Calculated properties

wurtzite ZnO, substitutional Pt impurity at the Zn site, charge +1, spin 1/2, about Cs symmetry, nucleus: Zn with 4 O at 1.96 to 1.97 Å, 3.51 Å from the atom with the most spin, mean of 2 alike | r2SCAN on HSE06 geometries | ⁶⁷Zn electric quadrupole coupling e²qQ/h 3.42 MHz | Voronoi atomic spin population ρ 0.007 electrons